r2SCAN+rVV10//rev-vdW-DF2 run on CH₃C(O)₂CHCO* dissociation into CH₃C(CH)(O)O* and CO* on Ir(100) (remark: not checked against measurements) finished: ΔrE for separately adsorbed species = -0.50 eV
RPBE//rev-vdW-DF2 run on reaction H2O2* → 2 OH* on Rh(111) precovered with 1.9 (MeCp) per nm², 1.57 nm² cell (remark: not checked against measurements) finished: ΔrE for separately adsorbed species = -2.47 eV